DFT results

We ran DFT (LDA) on CuAg3Hg2Sn2S4Se4 (P1, No. 1) (remark: doubtful: it includes the strain energy of another functional's geometry) and found that its formation energy is -0.2 eV per atom.

When a neutral Te-on-I antisite in ScTeI (P3m1) (27-atom cell) is calculated with r2SCAN+D3(BJ) (remark: doubtful), the total magnetization of the cell is 0.204 μ_B and the maximum spin magnetic moment on a single atom is 0.038 μ_B.

We ran DFT-r2SCAN on the Fe2Ni5(100) surface (C2/m, No. 12) (slab thickness = 10.0 Å) and found that its electron work function is 4.6 eV.

We ran DFT-PBEsol on neutral Cu on the Pt site in PtCu2Al (P4/mmm, No. 123) (calculated in a cell of 32 atoms) and found that its DOS within ~0.4 eV of EF is 0.367 states/eV per atom.

We ran DFT (LDA) on the Au3Sb2(010) surface (Ibam, No. 72) (slab thickness = 17.0 Å) and found that its DOS within ~0.2 eV of EF is 0.422 states/eV per atom.

We ran DFT-PBEsol on the double perovskite La2NiTiO6(010) surface (slab thickness = 8.3 Å) and found that its ionization potential is 4.9 eV.

When Ge16Ru4AsP15 (P1) is calculated with HISS, the calculated widest DOS gap near the Fermi level EF is 2.366 eV and the calculated highest occupied to lowest unoccupied eigenvalue gap is 2.366 eV.

When the Pt2B(010) surface (Pnnm, No. 58) (slab thickness = 13.9 Å) is calculated with DFT (LDA) (remark: doubtful), the DOS within ~0.2 eV of EF is 0.303 states/eV per atom.

We ran DFT-PBEsol on Sr2Ni4SiGe (P21/m, No. 11) and found that its mean atomic volume is 18 Å³ per atom.

When a Hf atom occupying a Ta lattice site in TaVMo6 (P4/mmm, No. 123) (1 of 4 replaced) is calculated with DFT-PBEsol, the DOS within ~0.4 eV of EF is 0.557 states/eV per atom.

When Ti4CoRh (P4/mmm, No. 123) is calculated with DFT (LDA), the DOS within ~0.4 eV of EF is 0.880 states/eV per atom.

When Sr2CaP2O8 (R-3m, No. 166) is calculated with GW (G₀W₀@r2SCAN), the calculated E_gap is 8.5 eV.

When Cl substituting for O (site 1 of 6) in TaNbO5 (C2) (1 in 20) is calculated with DFT-r2SCAN, the substitution energy is 4.3 eV.

When the (11-20) surface of CsZnAs (P-6m2) (10.6 Å film) is calculated with PBEsol+D3, the ionization potential is 3.2 eV.

When a Sb atom occupying a Ge lattice site (next to 3 Ge and 1 Si) in GeSi3 (Pm, No. 6) (1 of 8 replaced) is calculated with MS2 (remark: doubtful: it includes the strain energy of another functional's geometry), the substitution energy is 1.0 eV.

When the CuHfP2(100) surface (P4/nmm, No. 129) (slab thickness = 10.6 Å) is calculated with N12, the calculated E_gap is 0.0 eV.

When the (100) surface of LaIrPdGa2 (P4/nmm) (6.4 Å film) is calculated with r2SCAN+SOC, the calculated E_gap is 0.0 eV.

When CuAgHfP2 (Cm) is calculated with DFT-PBEsol, the mean atomic volume is 17 Å³ per atom.

When Y2PdAg (P4/mmm, No. 123) is calculated with DFT-PBEsol, the Debye temperature ΘD from the average sound velocity is 246.1 K.

When GaAl5P4As2 (P3m1) is calculated with PET-OMat-S (machine-learned potential), the bulk modulus K is 76 GPa.

We ran DFT-HSE06 on a neutral Se-site vacancy (next to 6 In) in In5GaTe4Se2 (P3m1, No. 156) (calculated in a cell of 36 atoms) and found that its DOS within ~0.4 eV of EF is 0.272 states/eV per atom.

We ran DFT-HSE06 on a Zr atom occupying a Hf lattice site in HfTiAl2 (P4/mmm, No. 123) (1 of 8 replaced) and found that its substitution energy is -0.2 eV.

We ran r2SCAN+D4 on the SrAu2SiSe4(100) surface (I222, No. 23) (slab thickness = 16.4 Å) and found that its surface energy γ is 0.6 J/m^2.

We ran PET-MAD-S 1.6 (machine-learned potential) on TaRuCu2 (I4/mmm, No. 139) and found that its formation energy is -0.1 eV per atom.